HSE06 ΔSCF on r²SCAN geometries run on amorphous InGaZnO4 with a low mass density of 5.24 g cm⁻³, O atom (neighbours Ga at 1.82 Å (which has 4 O), Zn at 1.92 Å (4 O), Zn at 1.98 Å (3 O); 2.96 Å from the defect) at interstitial H (charge -1; as H on metal; nearest metals Zn at 1.6 Å, Zn at 1.7 Å, Ga at 2.7 Å, Zn at 3.1 Å and In at 3.1 Å) (remark: not checked against measurements; a learned potential made the glass; usually not the lowest form at this charge; without the cell's charged background, about 0.2 eV higher per unit of positive charge) finished: O 1s chemical shift in binding energy, referenced to the average of all O sites in the defect-free film = -0.30 eV